{"formula": "TaPt5", "sg": "P-62m", "case": "same cell size and shape as TaAu5", "xc": "r2SCAN", "density of states N(E) averaged over approximately EF ± 0.2 eV [states/eV per atom]": 0.861}
{"formula": "LiC2N3", "sg": "Cmcm", "xc": "PET-MAD-S 1.6+D3(BJ) (machine-learned potential)", "atomic volume [Å³/atom]": 11.1}
{"formula": "Ag4Cu3Al", "sg": "I4/mmm", "case": "same cell size and shape as Pt4Cu3Al", "xc": "HSE06", "computed energy gap [eV]": 0.00}
{"formula": "C6H3Cl2NO2", "sg": "P2_1/m", "xc": "r2SCAN+D3(BJ)", "remark": "without LO-TO splitting", "highest phonon wavenumber at q = 0 (without LO–TO splitting) [cm⁻¹]": 3226}
{"formula": "RbVCl6", "sg": "C2/m", "xc": "r2SCAN", "computed Eg^dir [eV]": 1.042}
{"formula": "ordered Ge0.75Si0.25C", "sg": "Pm", "xc": "GFN1-xTB (tight binding)", "remark": "doubtful: it relaxed to a cell whose proportions differ from the given one's by over 8%", "atomic volume [Å³/atom]": 12.7}
{"formula": "UAsSe", "sg": "I4/mmm", "xc": "HSE06", "density of states N(E) averaged over approximately EF ± 0.2 eV [states/eV per atom]": 0.286, "spin polarization near the Fermi level [%]": 61.21, "maximum site-projected spin moment [μ_B]": 2.441, "experimental value": "UAsSe (P4/nmm): ordered moment 1.36 μB (for U, neutron diffraction)"}
{"formula": "Li9NSe3", "sg": "Pm-3m", "xc": "PBEsol", "E_f [eV/atom]": -1.01}
{"formula": "La2Rh2SiGeN2", "sg": "Imma", "case": "pressure: 2.5 GPa", "xc": "r2SCAN", "density of states N(E) averaged over approximately EF ± 0.4 eV [states/eV per atom]": 0.336}
{"formula": "Sr2Rh2Pd", "sg": "Immm", "xc": "PET-OMat-S (machine-learned potential)", "K0 [GPa]": 72}
{"formula": "CH8N4O4Se", "sg": "P-1", "xc": "rVV10", "atomic volume [Å³/atom]": 9.3}
{"formula": "GdMnRuGe2", "sg": "I-4m2", "case": "+3% (001) biaxial strain", "xc": "PBEsol+DMFT", "largest long-lived d-shell local moment in the paramagnetic state [μ_B]": 2.698, "largest unscreened (instantaneous) d-shell local moment [μ_B]": 3.067}
{"formula": "Y2Co4Si3P", "sg": "P4mm", "case": "(101)-layered antiferromagnetic order", "xc": "HSE06", "remark": "doubtful: a missing or small moment may come from starting with too little spin, or none", "net spin moment [Bohr magnetons per atom]": 0.00}
{"formula": "C2N2Se3", "sg": "Pnma", "xc": "DD-RSH-CAM", "computed Eg^dir [eV]": 4.025}
{"formula": "Ga5Al2P3Sb4", "sg": "R3m", "case": "+3% (0001) biaxial strain", "xc": "PBEsol", "atomic volume [Å³/atom]": 26.1}
{"formula": "RuF2Cl2", "sg": "Cmmm", "case": "on the lattice of RuF2Br2", "xc": "HSE06", "computed energy gap [eV]": 2.71}
{"formula": "ZrZnPbAl", "sg": "Pmmm", "case": "-1.6% (001) biaxial strain", "xc": "r2SCAN", "density of states N(E) averaged over approximately EF ± 0.2 eV [states/eV per atom]": 0.403, "elastic strain energy [meV per atom]": 3.611, "direction-averaged in-plane stress σip (positive for tension) [GPa]": -1.878}
{"formula": "Rb2Te5", "sg": "C2/m", "xc": "MS1", "computed energy gap [eV]": 0.49}
{"formula": "SrMgGe4", "sg": "P6/mmm", "xc": "PBEsol", "atomic volume [Å³/atom]": 21.5}
{"formula": "RbMg4Sb3", "sg": "P4/mmm", "case": "uniaxially strained by +1% along [001]", "xc": "AM05", "atomic volume [Å³/atom]": 31.3}
{"formula": "Gd6UO12", "sg": "R-3", "xc": "PBEsol", "K0 [GPa]": 142}
{"formula": "CrRu5Si4", "sg": "P4/mmm", "xc": "HSE06", "remark": "not the ground state", "computed energy gap [eV]": 0.00}
{"formula": "Li2MgSnTe4", "sg": "I-4", "xc": "r2SCAN", "remark": "doubtful", "CBM effective mass [m_e]": 0.61}
{"formula": "rock-salt YSe", "sg": "Fm-3m", "xc": "SOGGA", "density of states N(E) averaged over approximately EF ± 0.2 eV [states/eV per atom]": 0.483, "average vF [10⁵ m/s]": 8.624}
{"formula": "C6H11NO2", "sg": "P-1", "case": "uniaxially strained by +0.5% along [010]", "xc": "HSE06+D3(BJ)", "remark": "doubtful: a label or description may not fit the structure that was computed", "CBM effective mass [m_e]": 2.07}
{"formula": "HfTi2SiC4", "sg": "P3m1", "xc": "PBEsol", "CBM effective mass [m_e]": 0.61}
{"formula": "epsilon-bismuth(III) oxide", "case": "uniaxially strained by -1% along [100]", "xc": "HSE06", "computed Eg^dir [eV]": 3.305, "median photon energy hν for optical transitions [eV]": 7.058, "experimental value": "unstrained Bi2O3 (β, tetragonal, P-421c): band gap 2.58 eV"}
{"formula": "RbErS2", "sg": "R-3m", "case": "uniaxially strained by +2% along [1-100]", "xc": "PBEsol", "remark": "doubtful: the gap is so narrow that the bands may be crossed or inverted", "computed energy gap [eV]": 0.13}
{"formula": "TaCr2BC", "sg": "Pmc21", "case": "on the lattice of TaMo2BC", "xc": "HSE06", "net spin moment [Bohr magnetons per atom]": 0.54}
{"formula": "Pb4Zn3S7", "sg": "R3m", "xc": "PBEsol", "E_f [eV/atom]": -0.48}
{"formula": "YCrCo6", "sg": "P4/mmm", "xc": "PET-OMat-S (machine-learned potential)", "G_Hill [GPa]": 62.61, "VRH Young's modulus [GPa]": 160.2, "elastic stiffness coefficient c11 [GPa]": 184.1, "elastic stiffness coefficient c12 [GPa]": 82.66, "elastic stiffness coefficient c13 [GPa]": 98.19, "elastic stiffness coefficient c33 [GPa]": 160.6}
{"formula": "RbZnSeH", "sg": "R-3m", "xc": "mBJ", "computed Eg^dir [eV]": 3.570}